Simulation summary

Mn₂Co₃Si (space group Cmmm), (010)-oriented surface, 11.9 Å film; PET-OMat-S (machine-learned potential); surface energy 2.05 J/m²
NbRhAl₂ (space group P4/mmm); DFT (r2SCAN); lattice constant a 2.941 Å; lattice constant c 6.900 Å; density 6.951 g/cm³; mean distance to the nearest neighbour 2.633 Å; shortest distance between two atoms 2.557 Å